Computed values

crystal, symmetry, case, theory, remark, isotropic ⁹⁵Mo hyperfine coupling a [MHz], axial ⁹⁵Mo hyperfine coupling b (A∥ = a + 2b) [MHz]
α-Al₂O₃, R3̄c, "substitutional molybdenum impurity at the aluminum site (Mo(Al)), charge +1, spin 1, about C1 symmetry, nucleus: Mo with 6 O at 1.94 to 2.05 Å, part of the defect and with the most spin", hybrid DFT (HSE06), "transition-metal guests' couplings missed their lab check; the orbital term is left out, and may be large", 89.8, -13.5
bixbyite In₂O₃, -, "substitutional gallium impurity at the indium site adjacent to a substitutional molybdenum impurity at the indium site (Ga(In)–Mo(In)), charge +2, spin 1/2, on the In site with 6 O at a mean 2.19 Å and the In site with 6 O at a mean 2.19 Å, about C1 symmetry, nucleus: Mo with 6 O at 1.82 to 2.21 Å, part of the defect and with the most spin", r2SCAN on HSE06 geometries, "transition-metal guests' couplings missed their lab check; the orbital term is left out, and may be large", 86.1, 31.8